First-principles data

When Ru randomly substituted for Ta in Ta2N (space group P-3m1) (Ta-site fraction 5%, overall site fraction 3.0/100, no phonons, direction-averaged) is calculated with LDA + Kubo-Greenwood on PBEsol geometries, the residual resistivity ρ0 is 56.7 μΩ-cm and the ratio of residual resistivity ρ0 to defect content is 19 μΩ cm per % of sites.

We ran r2SCAN on PBEsol geometries on randomly placed Ge atoms on Cu sites in Cu (space group Fm-3m) (2.9 per 100 lattice sites) and found that its estimated relative weight of Cu states in the Fermi-level PDOS is 97 % and its estimated relative weight of Ge states in the Fermi-level PDOS is 3 %.